amorphous In-Ga-Zn oxide (In:Ga:Zn = 4:2:3), O atom (bonded to 2 In and 2 Zn; 3.21 Å from the defect) at an O vacancy holding one H (charge -1; as H on metal; the missing O was bonded to 1 In, 1 Ga and 1 Zn; nearest metals Ga at 1.8 Å, Zn at 2.5 Å, In at 2.6 Å, Zn at 3.0 Å and In at 3.5 Å) / HSE06 on r2SCAN geometries (remark: such values missed their lab check; a learned potential made the glass; it may ionize in a larger cell; metals trap two of the electrons, and in HSE06 such forms are almost never as stable as charge +1) / C_Q (e²qQ/h) of ¹⁷O: -2.69 MHz
amorphous Ga-Zn mixed oxide with a molar Ga-to-Zn ratio of 1:2, O atom (bonded to 4 Zn at 1.94 to 2.03 Å), quenched structure 5, no defects / LAK on r2SCAN geometries (remark: such values missed their lab check; a learned potential made the glass) / C_Q (e²qQ/h) of ¹⁷O: 1.25 MHz